Simulation summary

At the harmonic transition-state theory on optB88-vdW//rev-vdW-DF2 level, RhCl* + H* → Rh* + HCl* on Rh(100) (remark: the same calculation in rev-vdW-DF2 missed its lab check on barriers; freeing the products takes more than this barrier; no saddle, and the path may rise further; a reactant or product has no intact minimum) shows a log10 of the forward rate constant in s⁻¹ at 200 °C, per site at unit coverages of -1.2, a log10 of the forward rate constant in s⁻¹ at 300 °C, per site at unit coverages of 1.5 and a log10 of the forward rate constant in s⁻¹ at 400 °C, per site at unit coverages of 3.5. According to harmonic transition-state theory on rev-vdW-DF2, the reaction MoCp2Cl2* → Mo(cyclo[CCHCHCHCH])CpCl2* + H* on Mo(110) precovered with 9.1 CO per nm² (1.75 nm² surface supercell) (remark: this method missed its lab check on clean surfaces' barriers; an adsorbed state may be short-lived; may be too fast, as any rise to the separated fragments isn't counted) has a log₁₀ of the forward rate constant kf (s⁻¹) at 200 °C of 1.9, a log₁₀ of the forward rate constant kf (s⁻¹) at 300 °C of 3.8 and a log₁₀ of the forward rate constant kf (s⁻¹) at 400 °C of 5.1.